Bi$_3$Pd$_3$Sr$_2$ in Immm, #71 by r2SCAN+rVV10 -> interband ε2 (0.5 eV) 29, interband ε2 (0.75 eV) 23, interband ε2 (1 eV) 25, interband ε2 (1.25 eV) 16, interband ε2 (1.5 eV) 15, interband ε2 (2 eV) 12
TiRhSr$_2$O$_6$ in Fm$\bar{3}$m, #225 by DFT (r2SCAN) -> interband ε2 (0.5 eV) 1.0, interband ε2 (0.75 eV) 0.21, interband ε2 (1 eV) 0.06, interband ε2 (1.25 eV) 0.03, interband ε2 (1.5 eV) 0.04, interband ε2 (2 eV) 0.57
Zr$_3$HfAs$_2$P$_2$ in P3m1, #156 by DFT (r2SCAN) -> interband ε2 (3 eV) 11, interband ε2 (5 eV) 9.3
AlNbB$_4$ in P6/mmm, #191 by DFT (r2SCAN) -> interband ε2 (0.5 eV) 15, interband ε2 (0.75 eV) 20, interband ε2 (1 eV) 28, interband ε2 (1.25 eV) 27, interband ε2 (1.5 eV) 24, interband ε2 (2 eV) 24
La2YPt4Ge3 in P-4m2 by DFT (r2SCAN) -> interband ε2 (0.5 eV) 43, interband ε2 (0.75 eV) 33, interband ε2 (1 eV) 26, interband ε2 (1.25 eV) 19, interband ε2 (1.5 eV) 15, interband ε2 (2 eV) 13
KSrFeCmO$_6$ in F$\bar{4}$3m, #216 by r2SCAN+U -> interband ε2 (3 eV) 4.9, interband ε2 (5 eV) 1.5
In$_5$Pd$_2$Sc$_4$ in P2/m, #10 by DFT (r2SCAN) -> interband ε2 (3 eV) 12, interband ε2 (5 eV) 8.1
ScAu2Zn in P4/mmm by DFT (r2SCAN) -> interband ε2 (0.5 eV) 38, interband ε2 (0.75 eV) 44, interband ε2 (1 eV) 43, interband ε2 (1.25 eV) 28, interband ε2 (1.5 eV) 16, interband ε2 (2 eV) 10
Ba2Zn5Si in Cmcm by DFT (r2SCAN) -> interband ε2 (0.5 eV) 74, interband ε2 (0.75 eV) 44, interband ε2 (1 eV) 38, interband ε2 (1.25 eV) 29, interband ε2 (1.5 eV) 24, interband ε2 (2 eV) 18
Sc2Zn5Sn in Cmcm by DFT (r2SCAN) -> interband ε2 (0.5 eV) 53, interband ε2 (0.75 eV) 49, interband ε2 (1 eV) 45, interband ε2 (1.25 eV) 36, interband ε2 (1.5 eV) 33, interband ε2 (2 eV) 18
ZnRh$_4$Nb$_5$ in P4/mmm, #123 by DFT (r2SCAN) -> interband ε2 (3 eV) 20, interband ε2 (5 eV) 14
Co$_3$La in R$\bar{3}$m, #166 by DFT (r2SCAN) -> interband ε2 (3 eV) 17, interband ε2 (5 eV) 5.6
Ni$_3$Sc in Pm$\bar{3}$m, #221 by DFT (r2SCAN) -> interband ε2 (0.5 eV) 18, interband ε2 (0.75 eV) 22, interband ε2 (1 eV) 23, interband ε2 (1.25 eV) 22, interband ε2 (1.5 eV) 33, interband ε2 (2 eV) 36
Sc2NiRh in P4/mmm by DFT (r2SCAN) -> interband ε2 (0.5 eV) 56, interband ε2 (0.75 eV) 35, interband ε2 (1 eV) 20, interband ε2 (1.25 eV) 12, interband ε2 (1.5 eV) 10, interband ε2 (2 eV) 7.9
Ga$_9$Pd$_2$Mg$_3$ in Immm, #71 by DFT (r2SCAN) -> interband ε2 (3 eV) 18, interband ε2 (5 eV) 6.0
Ga$_2$CaBaSi$_2$ in P6$_3$/mmc, #194 by DFT (r2SCAN) -> interband ε2 (0.5 eV) 14, interband ε2 (0.75 eV) 14, interband ε2 (1 eV) 18, interband ε2 (1.25 eV) 10, interband ε2 (1.5 eV) 7.5, interband ε2 (2 eV) 13
Ga$_4$Au$_2$Sc$_3$ in C2/m, #12 by DFT (r2SCAN) -> interband ε2 (3 eV) 15, interband ε2 (5 eV) 11
Mg$_2$LaN$_2$ in P$\bar{3}$m1, #164 by DFT (r2SCAN) -> interband ε2 (0.5 eV) 0.00, interband ε2 (0.75 eV) 0.00, interband ε2 (1 eV) 0.04, interband ε2 (1.25 eV) 1.3, interband ε2 (1.5 eV) 1.8, interband ε2 (2 eV) 1.0
Ga$_4$Rh$_5$Mg in P4/mmm, #123 by DFT (r2SCAN) -> interband ε2 (3 eV) 13, interband ε2 (5 eV) 4.9
Al$_4$V$_2$Zr in I4/mmm, #139 by DFT (r2SCAN) -> interband ε2 (3 eV) 13, interband ε2 (5 eV) 12
Al$_5$CuNi$_4$ in P4/mmm, #123 by DFT (r2SCAN) -> interband ε2 (3 eV) 9.5, interband ε2 (5 eV) 9.1
IrRu$_2$Zr$_3$ in P4/mmm, #123 by DFT (r2SCAN) -> interband ε2 (0.5 eV) 85, interband ε2 (0.75 eV) 43, interband ε2 (1 eV) 32, interband ε2 (1.25 eV) 25, interband ε2 (1.5 eV) 23, interband ε2 (2 eV) 17
AuTi$_3$CN in P$\bar{3}$m1, #164 by DFT (r2SCAN) -> interband ε2 (3 eV) 11, interband ε2 (5 eV) 9.3
Re$_2$Hf in P6$_3$/mmc, #194 by DFT (r2SCAN) -> interband ε2 (3 eV) 21, interband ε2 (5 eV) 12
Sn$_3$NiY in I4mm, #107 by DFT (r2SCAN) -> interband ε2 (0.5 eV) 65, interband ε2 (0.75 eV) 48, interband ε2 (1 eV) 47, interband ε2 (1.25 eV) 44, interband ε2 (1.5 eV) 43, interband ε2 (2 eV) 29
Mg$_{13}$Sc$_3$ in Amm2, #38 by DFT (r2SCAN) -> interband ε2 (0.5 eV) 129, interband ε2 (0.75 eV) 79, interband ε2 (1 eV) 49, interband ε2 (1.25 eV) 35, interband ε2 (1.5 eV) 25, interband ε2 (2 eV) 16
GaNi$_8$Sb$_2$ in C2/m, #12 by DFT (r2SCAN) -> interband ε2 (3 eV) 9.2, interband ε2 (5 eV) 10
ZrTeSeS in P2$_1$/m, #11 by r2SCAN+rVV10 -> interband ε2 (3 eV) 11, interband ε2 (5 eV) 9.7
Zr$_4$PN$_3$ in P6$_3$/mmc, #194 by DFT (r2SCAN) -> interband ε2 (0.5 eV) 85, interband ε2 (0.75 eV) 78, interband ε2 (1 eV) 60, interband ε2 (1.25 eV) 45, interband ε2 (1.5 eV) 30, interband ε2 (2 eV) 18
BaPt6Sb4 in I-42m by DFT (r2SCAN) -> interband ε2 (0.5 eV) 73, interband ε2 (0.75 eV) 38, interband ε2 (1 eV) 32, interband ε2 (1.25 eV) 24, interband ε2 (1.5 eV) 21, interband ε2 (2 eV) 18
AlGa$_2$ in Cmmm, #65 by DFT (r2SCAN) -> interband ε2 (0.5 eV) 238, interband ε2 (0.75 eV) 127, interband ε2 (1 eV) 74, interband ε2 (1.25 eV) 41, interband ε2 (1.5 eV) 37, interband ε2 (2 eV) 15
La2Pd6Ge in C2/m by DFT (r2SCAN) -> interband ε2 (3 eV) 14, interband ε2 (5 eV) 8.9